Simulation summary

- reduced-density amorphous InGaZnO4 (ρ = 4.75 g cm⁻³), O atom (bonded to 1 In, 1 Ga and 1 Zn at 1.85 to 2.09 Å), defect-free, melt-quenched sample 6: r2SCAN meta-GGA (remark: such values missed their lab check; a learned potential made the glass; the sign means little, as η is near 1) nuclear quadrupole coupling constant C_Q of ¹⁷O -4.01 MHz, asymmetry parameter η of the electric field gradient tensor 0.97